Computed values

Pd₈SbTe₂ (space group No. 12) | PBEsol+DMFT | maximum dynamically screened moment of a d shell in the paramagnetic state: 0.022 μ_B | largest instantaneous d-shell magnetic moment: 0.690 μ_B | mass enhancement factor: 1.040
Fe₂P₂O₇ (space group No. 12), (0 1 0) surface plane, 4.0 Å film | PBEsol+DMFT | maximum dynamically screened moment of a d shell in the paramagnetic state: 3.860 μ_B | largest instantaneous d-shell magnetic moment: 3.879 μ_B
Ca₅MnP₄ (space group No. 8), neutral Mn_{Ca} (site 3 of 5), 30-atom cell | PBEsol+DMFT (remark: not the ground state) | maximum dynamically screened moment of a d shell in the paramagnetic state: 4.784 μ_B | largest instantaneous d-shell magnetic moment: 4.808 μ_B
WCoGe (space group No. 189), (10-10) surface plane, 10.4 Å film | PBEsol+DMFT | maximum dynamically screened moment of a d shell in the paramagnetic state: 0.361 μ_B | largest instantaneous d-shell magnetic moment: 1.479 μ_B